- ordered Mg0.5Cd0.5Sn0.5Ge0.5O3 in R3, rhombohedral, -3% biaxial strain in the (0001) plane: DFT-r2SCAN strain perpendicular to the (0001) plane 2.548 %
- GeSb2Te4 (GST124), ultrathin sheet, -0.5% uniaxial strain in its plane, at right angles to a shortest lattice vector: rSCAN (remark: doubtful) IP 4.71 eV
- VTiGe2 in Pmmn, orthorhombic, on the lattice of HfTiGe2: DFT-r2SCAN (remark: doubtful) computed bandgap 0.00 eV
- SnCSi2Te8 in P3m1, trigonal: PBE+D3(BJ) (remark: doubtful: it includes the strain energy of another functional's geometry) heat of formation 0.76 eV per atom